Simulation summary

Within HISS + transition-state theory with a kT/h prefactor, a regular Si-O bond near the interface of SiO2 on Si0.75Ge0.25(001) strained to Si (0.6 Å into the Si0.75Ge0.25 from interface 1, total charge 0, reaction: Si-O + H2 → Si-H + H-O) (remark: one path at one site in one model; not checked against measurements) is found to have a decadic logarithm of the ZPVE-corrected rate constant of the reverse reaction in s⁻¹ at 125 °C of 4.6 and a decadic logarithm of the ZPVE-corrected rate constant of the reverse reaction in s⁻¹ at 400 °C of 8.2.